{"formula": "MgScNO", "sg": "P4/mmm", "case": "uniaxial strain ε = -2.4% along [001]", "xc": "PET-MAD-S 1.6 (machine-learned potential)", "E_strain [meV/atom]": 6.395, "σ_uniaxial (tensile > 0) [GPa]": -8.339}
{"formula": "silver manganese indium telluride AgMn2InTe4", "sg": "I-42m", "case": "+1.5% equibiaxial strain in (001), other strain components zero", "xc": "MACE-MPA-0+D3(BJ) (machine-learned potential)", "E_strain [meV/atom]": 3.672, "average of the two in-plane principal stresses (tension taken as positive) [GPa]": 1.179}
{"formula": "InGaSSe", "sg": "R3m", "case": "(0001)-plane biaxial strain: -3%", "xc": "r²SCAN+D4", "E_strain [meV/atom]": 16.43, "average of the two in-plane principal stresses (tension taken as positive) [GPa]": -3.658}
{"formula": "BaSrCa2P2O", "sg": "I4mm", "case": "uniaxial strain ε = +1% along [001]", "xc": "MACE-MPA-0 (machine-learned potential)", "E_strain [meV/atom]": 0.696, "σ_uniaxial (tensile > 0) [GPa]": 0.874}
{"formula": "Ba2SrPbPt2O6", "sg": "Cm", "case": "(010)-plane biaxial strain: -0.8%", "xc": "DFT-PBEsol", "E_strain [meV/atom]": 1.339, "average of the two in-plane principal stresses (tension taken as positive) [GPa]": -1.691}
{"formula": "indium gallium fluoride In2GaF5", "sg": "I4mm", "case": "uniaxial strain ε = +1% along [110]", "xc": "rVV10", "E_strain [meV/atom]": 0.045, "σ_uniaxial (tensile > 0) [GPa]": 0.069}
{"formula": "barium lanthanum niobium oxide Ba2LaNbO6", "sg": "R-3", "case": "+1.6% equibiaxial strain in (0001), other strain components zero", "xc": "DFT-PBEsol", "E_strain [meV/atom]": 7.637, "average of the two in-plane principal stresses (tension taken as positive) [GPa]": 4.635}
{"formula": "GaAl2B2Sb5", "sg": "R3m", "case": "ε = -1.5% along [0001], all other strain components zero", "xc": "DFT-r2SCAN", "E_strain [meV/atom]": 2.689, "σ_uniaxial (tensile > 0) [GPa]": -2.361}